When cubic BaZn in Pm-3m is calculated with r²SCAN, the mean Bader charge on barium atoms is 1.04 e and the mean Bader charge on zinc atoms is -1.04 e.

We ran r²SCAN on monoclinic LiCuRhF6 in C2/c and found that its effective mass mn* for electrons 16° away from [10−1] is 38 mₑ and its electron mass parallel to the b-axis is 41 mₑ.